## interstitial O near the interface of Al2O3 on Ga-terminated GaAs(001), 8.1 Å into the GaAs from interface 2, the lower cation-terminated (001) face of GaAs against Al2O3, bonded to 1 As + 1 Ga at charge 0, bonded to 4 Ga at charge -2
r2SCAN meta-GGA results
remark: one site in one model; one charge is only metastable; the same calculation in HSE06 missed its lab check
Fermi level position above the GaAs VBM where the stable charge state changes between 0 and -2: 0.92 eV